DFT-HSE06 run on InGaZnO4 [P2/m], interstitial As, with its cations ordered, in the lowest form on its migration path (remark: a rival form or path lies close; not checked against measurements) finished: lowest principal value of the elastic dipole tensor for q = +3, EF = E_VBM (positive = expansive) = 14.0 eV, median eigenvalue of Pij for q = +3 and EF = Ev (positive = lattice expansion) = 23.3 eV, largest eigenvalue of the defect force-dipole tensor at charge +3, with the Fermi level at the valence band edge (positive when the defect expands the lattice) = 47.5 eV
DFT-HSE06 run on β-gallium oxide, In–vacancy defect pair (In_Ga–V_Ga), lowest-energy configuration for each charge state (remark: the supercell may bias an open shell's anisotropy; not checked against measurements) finished: lowest principal value of the elastic dipole tensor for q = -2, EF = E_VBM (positive = expansive) = -3.1 eV, median eigenvalue of Pij for q = -2 and EF = Ev (positive = lattice expansion) = 13.2 eV, largest eigenvalue of the defect force-dipole tensor at charge -2, with the Fermi level at the valence band edge (positive when the defect expands the lattice) = 17.6 eV
DFT-r2SCAN run on β-Si3N4 [P63/m], Mg on Si's site next to a vacancy of N, in its lowest form at each charge (remark: the supercell may bias an open shell's anisotropy; not checked against measurements) finished: lowest principal value of the elastic dipole tensor for q = -2, EF = E_VBM (positive = expansive) = 5.2 eV, median eigenvalue of Pij for q = -2 and EF = Ev (positive = lattice expansion) = 13.3 eV, largest eigenvalue of the defect force-dipole tensor at charge -2, with the Fermi level at the valence band edge (positive when the defect expands the lattice) = 17.0 eV
DFT-HSE06 run on 4H-silicon carbide, F replacing C (F_C), lowest-energy configuration for each charge state (remark: not checked against measurements) finished: lowest principal value of the elastic dipole tensor for q = +1, EF = E_VBM (positive = expansive) = -4.3 eV, median eigenvalue of Pij for q = +1 and EF = Ev (positive = lattice expansion) = 5.6 eV, largest eigenvalue of the defect force-dipole tensor at charge +1, with the Fermi level at the valence band edge (positive when the defect expands the lattice) = 17.9 eV
DD-r2SCAN run on wurtzite aluminum nitride, O replacing N (O_N), lowest-energy configuration for each charge state (remark: not checked against measurements) finished: lowest principal value of the elastic dipole tensor for q = +1, EF = E_VBM (positive = expansive) = -4.6 eV, median eigenvalue of Pij for q = +1 and EF = Ev (positive = lattice expansion) = -4.6 eV, largest eigenvalue of the defect force-dipole tensor at charge +1, with the Fermi level at the valence band edge (positive when the defect expands the lattice) = 4.3 eV
DFT-r2SCAN run on ordered Hf₀.₅Zr₀.₅O₂ [Pc, No. 7], S in an interstitial position (Sᵢ), chemically ordered alloy, most stable configuration on the diffusion path (remark: a rival form or path lies close; not checked against measurements) finished: lowest principal value of the elastic dipole tensor for q = +2, EF = E_VBM (positive = expansive) = 6.4 eV, median eigenvalue of Pij for q = +2 and EF = Ev (positive = lattice expansion) = 18.0 eV, largest eigenvalue of the defect force-dipole tensor at charge +2, with the Fermi level at the valence band edge (positive when the defect expands the lattice) = 34.0 eV
DFT-HSE06 run on diamond cubic silicon, B–Ni defect pair (B_Si–Niᵢ), lowest-energy configuration for each charge state finished: minimum principal component of the elastic dipole tensor for q = 0 (positive = expansive) = -9.2 eV, median of the three elastic dipole tensor eigenvalues for the defect with charge 0 (positive when the crystal tends to expand) = -7.2 eV, largest eigenvalue of the defect force-dipole tensor at charge 0 (positive when the defect expands the lattice) = -5.8 eV
DFT-HSE06 run on monoclinic ZrO2 [P21/c], Ru on Zr's site, in its lowest form at each charge (remark: the supercell may bias an open shell's anisotropy; not checked against measurements) finished: minimum principal component of the elastic dipole tensor for q = 0 (positive = expansive) = -10.5 eV, median of the three elastic dipole tensor eigenvalues for the defect with charge 0 (positive when the crystal tends to expand) = -3.0 eV, largest eigenvalue of the defect force-dipole tensor at charge 0 (positive when the defect expands the lattice) = 1.3 eV
DFT-r2SCAN run on θ-alumina [C2/m, No. 12], F in an interstitial position (Fᵢ), at the energy minimum of the migration path (remark: not checked against measurements) finished: lowest principal value of the elastic dipole tensor for q = -1, EF = E_VBM (positive = expansive) = 8.7 eV, median eigenvalue of Pij for q = -1 and EF = Ev (positive = lattice expansion) = 11.1 eV, largest eigenvalue of the defect force-dipole tensor at charge -1, with the Fermi level at the valence band edge (positive when the defect expands the lattice) = 18.1 eV
DFT-HSE06 run on α-quartz silica [P3₂21, No. 154], Cu replacing Si (Cu_Si), lowest-energy configuration for each charge state (remark: the supercell may bias an open shell's anisotropy; not checked against measurements) finished: lowest principal value of the elastic dipole tensor for q = -2, EF = E_VBM (positive = expansive) = -0.3 eV, median eigenvalue of Pij for q = -2 and EF = Ev (positive = lattice expansion) = 0.5 eV, largest eigenvalue of the defect force-dipole tensor at charge -2, with the Fermi level at the valence band edge (positive when the defect expands the lattice) = 7.4 eV
DFT-PBEsol run on baddeleyite-type hafnium oxide, N–vacancy defect pair (N_O–V_O), at the energy minimum of the migration path (remark: a rival form or path lies close; not checked against measurements) finished: lowest principal value of the elastic dipole tensor for q = -1, EF = E_VBM (positive = expansive) = -1.8 eV, median eigenvalue of Pij for q = -1 and EF = Ev (positive = lattice expansion) = 0.0 eV, largest eigenvalue of the defect force-dipole tensor at charge -1, with the Fermi level at the valence band edge (positive when the defect expands the lattice) = 4.6 eV
DFT-HSE06 run on alpha-gallium nitride, O–F defect pair (O_N–Fᵢ), lowest-energy configuration for each charge state (remark: not checked against measurements) finished: minimum principal component of the elastic dipole tensor for q = 0 (positive = expansive) = 8.2 eV, median of the three elastic dipole tensor eigenvalues for the defect with charge 0 (positive when the crystal tends to expand) = 8.2 eV, largest eigenvalue of the defect force-dipole tensor at charge 0 (positive when the defect expands the lattice) = 16.5 eV
DFT-r2SCAN run on zinc-blende ZnSe, H in an interstitial position (Hᵢ), at the energy minimum of the migration path (remark: not checked against measurements) finished: lowest principal value of the elastic dipole tensor for q = +1, EF = E_VBM (positive = expansive) = 5.4 eV, median eigenvalue of Pij for q = +1 and EF = Ev (positive = lattice expansion) = 5.4 eV, largest eigenvalue of the defect force-dipole tensor at charge +1, with the Fermi level at the valence band edge (positive when the defect expands the lattice) = 7.8 eV
DFT-HSE06 run on hexagonal lanthanum oxide [P3̄m1, No. 164], Sr replacing La (Sr_La), lowest-energy configuration for each charge state (remark: not checked against measurements) finished: lowest principal value of the elastic dipole tensor for q = -1, EF = E_VBM (positive = expansive) = 1.0 eV, median eigenvalue of Pij for q = -1 and EF = Ev (positive = lattice expansion) = 3.0 eV, largest eigenvalue of the defect force-dipole tensor at charge -1, with the Fermi level at the valence band edge (positive when the defect expands the lattice) = 3.0 eV
DFT-r2SCAN run on diamond-cubic germanium [Fd3̄m, No. 227], P–P defect pair (P_Ge–P_Ge), lowest-energy configuration for each charge state (remark: the pair may not be bound) finished: lowest principal value of the elastic dipole tensor for q = +1, EF = E_VBM (positive = expansive) = -4.8 eV, median eigenvalue of Pij for q = +1 and EF = Ev (positive = lattice expansion) = -4.8 eV, largest eigenvalue of the defect force-dipole tensor at charge +1, with the Fermi level at the valence band edge (positive when the defect expands the lattice) = 5.7 eV
DFT-r2SCAN run on C [Fd-3m], N on C's site next to O on C's site, in its lowest form at each charge finished: lowest principal value of the elastic dipole tensor for q = +1, EF = E_VBM (positive = expansive) = -5.0 eV, median eigenvalue of Pij for q = +1 and EF = Ev (positive = lattice expansion) = -5.0 eV, largest eigenvalue of the defect force-dipole tensor at charge +1, with the Fermi level at the valence band edge (positive when the defect expands the lattice) = 27.4 eV
DFT-PBEsol run on B20 cobalt monosilicide, Pt replacing Co (Pt_Co) (remark: a doubtful electronic state; not checked against measurements) finished: algebraically smallest eigenvalue of Pij, the elastic dipole tensor (positive if the crystal expands) = 9.9 eV, P2, elastic dipole tensor eigenvalue with P1 ≤ P2 ≤ P3 (positive for expansion) = 9.9 eV, maximum eigenvalue of the elastic dipole tensor Pij (positive = expansive) = 12.0 eV
DD-r2SCAN run on zinc-blende InP [F-43m], Cu on In's site, in its lowest form at each charge finished: minimum principal component of the elastic dipole tensor for q = 0 (positive = expansive) = -9.6 eV, median of the three elastic dipole tensor eigenvalues for the defect with charge 0 (positive when the crystal tends to expand) = -9.6 eV, largest eigenvalue of the defect force-dipole tensor at charge 0 (positive when the defect expands the lattice) = -3.9 eV
DFT-r2SCAN run on bixbyite indium oxide [Ia3̄, No. 206], Ga in an interstitial position (Gaᵢ), at the energy minimum of the migration path (remark: a rival form or path lies close; not checked against measurements) finished: lowest principal value of the elastic dipole tensor for q = +3, EF = E_VBM (positive = expansive) = 20.2 eV, median eigenvalue of Pij for q = +3 and EF = Ev (positive = lattice expansion) = 23.1 eV, largest eigenvalue of the defect force-dipole tensor at charge +3, with the Fermi level at the valence band edge (positive when the defect expands the lattice) = 26.7 eV
DFT-r2SCAN run on zinc-blende gallium phosphide [F4̄3m, No. 216], N–H defect pair (N_P–Hᵢ), lowest-energy configuration for each charge state (remark: not checked against measurements) finished: lowest principal value of the elastic dipole tensor for q = +1, EF = E_VBM (positive = expansive) = -6.1 eV, median eigenvalue of Pij for q = +1 and EF = Ev (positive = lattice expansion) = -6.1 eV, largest eigenvalue of the defect force-dipole tensor at charge +1, with the Fermi level at the valence band edge (positive when the defect expands the lattice) = 4.7 eV